r²SCAN+rVV10 predicts that the 16-formula-unit cell of α-PbO₂-phase TiO₂ containing 1 Y and 1 Sb in place of Ti atoms (most stable configuration found, fully relaxed cell, P1 symmetry) (remark: not checked against measurements; the α-PbO2-type cell's phonons weren't tested) has a length of the shortest cell axis of 4.594 Å, an intermediate unit-cell dimension of 4.943 Å, a max(a, b, c) of 5.530 Å, a cell volume per formula unit of 31.39 Å³ and a max. displacement from ideal site of 0.33 Å.